DFT results

compound & space group & system & theory & remark & result \\
\hline
Si(100)-(2×1) with coadsorbed NH2 and H (one pair per dimer, all NH2 along one edge of the dimer row) & - & band of the rock of NH2 bonded to Si (mixed with the Si-N stretch of NH2 bonded to Si; the lower in wavenumber of 2 such; 3 modes per cell) at the reacting site after the step N-H* + MoO2Cl2 → N-MoO2Cl* + HCl, 1.2 nm² per periodic cell & r2SCAN+rVV10 & the product may have lower forms & harmonic wavenumber (intensity-weighted mean) 830 cm-1; harmonic wavenumber with D in place of H 665 cm-1 \\
alpha-quartz SiO2 & P3221 & v(Si)–F(O) complex, charge -1, C1 symmetry, local vibrational mode: the highest of 2, mainly a stretch of O-O, in a phonon gap & RPBE at r2SCAN's lattice & its lab check passed, but had no case like this & harmonic wavenumber 941 cm-1 \\
β-Si3N4(0001) with 6.0 NH2 and 6.0 NH per nm² & - & band of the bend of NH bonded to two Si (the lower in wavenumber of 2 such; one mode per cell) at the reacting site after the step N-H* + SiH2I2 → N-SiH2I* + HI, 1.5 nm² cell & r2SCAN+rVV10 & such values missed their lab check in r2SCAN+rVV10; the product may have lower forms & harmonic wavenumber 910 cm-1 \\
m-HfO2 & - & S(O)–C(O) complex, charge +1, at a 3-fold site of O, C1 symmetry, local vibrational mode: the only one, shared by the defect's C and S & HSE06 at r2SCAN's lattice & its lab check passed, but had no case like this; may lie within the host's longitudinal optical band & harmonic wavenumber 866 cm-1 \\
gaseous WS2⁺ & - & doublet, cation of: tungsten disulfide & ωB97X-D3(BJ) & - & harmonic wavenumber (mode 1 of 3 in ascending order) 220 cm-1; harmonic wavenumber (mode 2 of 3 in ascending order) 607 cm-1; harmonic wavenumber (mode 3 of 3 in ascending order) 630 cm-1 \\
Ge(100)-(2×1), with one H on each dimer atom & - & band of the antisymmetric deformation of CH3 bonded to N (the lower in wavenumber of 2 such; 3 modes per cell) at the reacting site after the step Ge-H* + Hf(NEtMe)4 → Ge-Hf(NEtMe)3* + HNEtMe, 1.3 nm² cell & rev-vdW-DF2 & the product may have lower forms & harmonic wavenumber (intensity-weighted mean) 1381 cm-1 \\